crystal  symmetry  case  theory  remark  result
ScZrN  P-6m2, #187  -  DFT-r2SCAN  -  formation energy -1.38 eV/atom
In2AlAs3  I-4m2, #119  -  HSEsol  without LO-TO splitting  highest Γ-point phonon frequency 357 cm^-1
wurtzite magnesium telluride  -  -  TASK  -  calculated energy difference ΔEg between the smallest direct and fundamental band gaps in TASK 0.00 eV
BaTaO3  Pm-3m  -  r2SCAN+rVV10  -  atomic volume 13.6 Å³/atom
dilithium diselenide  P63/mmc, #194  -  r2SCAN+D4  -  rigidity modulus 17 GPa; Young's modulus (Y) 44 GPa
CsPbSb  P63mc  temperature: 600, bands: hse06, carriers: holes, doping: 19  strained cells' levels (r2SCAN, without spin-orbit coupling)  -  DP constant for holes 0.5 eV
Cs3InSb2  Immm  temperature: 300  r2SCAN+rVV10  -  highest principal lattice thermal conductivity (LTC) at 300 K from an r2SCAN phonon BTE calculation 0.35 W/(m K); isotope-pure κph at T = 300 K, averaged over directions (BTE, r2SCAN) 0.31 W/(m K); four-phonon (4ph) share of scattering among the phonons responsible for heat transport at 300 K from the Peierls–Boltzmann equation in r2SCAN 13.0 %; phonon mean free path at which the normalized cumulative κL reaches 0.5 (BTE with r2SCAN, T = 300 K) 12.1 nm; κ_lat along the a axis at 300 K from the phonon Boltzmann equation in r2SCAN 0.30 W/(m K); b-axis κl at T = 300 K obtained by solving the BTE with the r²SCAN functional 0.29 W/(m K)
Zn4SeS3  I-42m  -  G0W0 with spin-orbit coupling  -  calculated band gap 3.38 eV
ZrAsTe  C2/m  -  DFT-r2SCAN  -  formation energy -0.74 eV/atom
Zr2TiS3Cl3  Pmmn  wavelength: 633, thickness: 10  r2SCAN+rVV10  -  redness (a*) 20; yellowness (b*) -2; C* 20; solar absorptance αs (flat surface) 63 %; light transmittance τv of a layer of thickness 10 nm under daylight illumination 82 %; spectral width of the hyperbolic region 1.72 eV
TaVCS2  Pnma  -  DFT-r2SCAN  -  degree of current spin polarization (negative when minority-spin dominated) 0.00 %; min. plasma freq. over all directions 0.43 eV; largest plasma energy ħω_p along any direction 2.68 eV; resistivity × mean free path (ρλ) 45.6 10⁻¹⁶ Ω m²; product of bulk resistivity and mean free path along the most favourable axis 23.5 10⁻¹⁶ Ω m²; ρ × λ (worst-case axis) 876.1 10⁻¹⁶ Ω m²
delafossite AgRhO2  R-3m  -  DFT-PBEsol  -  rigidity modulus 41 GPa; Young's modulus (Y) 113 GPa